Computed values

RuCu₃Al₄ (P4/mmm, no. 123) by DFT-PBEsol → formation energy per atom -0.35 eV/atom
Hf₄ZrSe₁₀, atomically thin sheet, biaxially strained in plane by +3% by HISS+SOC → calculated Eg 1.87 eV
Ta₃Ru₃Ga₂ (R3m, no. 160) by DFT-PBEsol → formation energy per atom -0.30 eV/atom
HfMn₂Al₅ (I4/mmm, no. 139) by MS-B86bl → density of states N(E) averaged over approximately EF ± 0.4 eV 0.390 states/eV per atom, maximum site-projected spin moment 2.539 μB
Mg₃HfSe₂Br₆ (P2₁/c, no. 14) by PET-OMat-S (machine-learned potential) → K0 14 GPa
CdSbAs (P3m1, no. 156) by DFT-PBEsol → calculated Eg 0.00 eV
SnPbMg₂Se₂Te₂ (P3m1, no. 156), (0001) biaxial strain, ε = -1% by DFT-r2SCAN → calculated lowest direct band-gap energy E_dir 1.816 eV
In₅P₂AsSb₂ (I4̄m2, no. 119) by PBEsol+D3 → average volume per atom 29.2 Å³ per atom
VZnHgGa (Pmma, no. 51) by DFT-r2SCAN → average volume per atom 15.7 Å³ per atom
Nb₂O₅ (Pmma, no. 51) by DFT-PBEsol → hole conductivity effective mass (directional harmonic mean) 1.737 mₑ
Sr2Pd4As3Pb (P-4m2), -1.5% biaxial strain in the (110) plane by rSCAN → density of states N(E) averaged over approximately EF ± 0.2 eV 0.525 states/eV per atom
CeYCu₄In₂ (P4/mmm, no. 123) by MACE-MPA-0 (machine-learned potential) (remark: without LO-TO splitting) → highest Γ-point phonon frequency 163 1/cm